{"compound": "SrLaGa8", "space_group": "C2/m", "system": "under biaxial strain of +1.5% in the (001) plane", "method": "r²SCAN", "density of states within about 0.2 eV of the Fermi level [states/eV per atom]": 0.281}
{"compound": "ZrPt2Si2", "space_group": "I4/mmm", "method": "MS1", "volume [Å³/atom]": 15.8}
{"compound": "C18H12N4", "space_group": "P-1", "system": "at 1 GPa", "method": "SCC-DFTB+LJ (tight binding)", "remark": "doubtful", "mean electron mass [m_e]": 3.29}
{"compound": "Hf2Ni4ZnGa", "space_group": "P-3m1", "system": "uniaxial strain ε = +0.8% along [1-100]", "method": "GGA-PBEsol", "reflectance at 589 nm [%]": 47.45, "refractive index at 589 nm": 2.705, "extinction coefficient at 589 nm": 2.620, "refractive index at 193 nm": 1.366, "extinction coefficient at 193 nm": 2.254}
{"compound": "Fe5Co2", "space_group": "C2/m", "method": "TASK", "net moment [μB/atom]": 2.48}
{"compound": "Mg2MnN3", "space_group": "P-1", "system": "uniaxial strain ε = -3% along [001]", "method": "PBEsol+DMFT", "calculated band gap [eV]": 0.00}
{"compound": "MnBr2", "space_group": "C2/m", "method": "TPSSh", "net moment [μB/atom]": 0.00}
{"compound": "ZrS", "space_group": "P4/nmm", "method": "DFT-LDA", "energy of formation [eV/atom]": -1.75}